Simulation summary

Sc2GaN3 in P-3m1, (10-10) surface, 8.1 Å film by rev-vdW-DF2 → electron affinity 3.7 eV
Na$_2$NiO$_2$ in P-3m1 by DFT (PBEsol) → length of lattice vector a 3.068 Å, c lattice constant 8.326 Å